Simulation summary

Formula, Symmetry, System, Functional, Remark, DOS within ~0.4 eV of EF [states/eV per atom], Spin polarisation near the Fermi level [%], net μ_spin per cell [μB], Maximum local spin moment [μB]
CoFe9Mn2, P-6m2, "Ru-on-Fe substitution (Ru_Fe) (site 1 of 5), 3.7% Ru", r²SCAN, not the ground state, 0.952, -64.46, 101.1, 3.551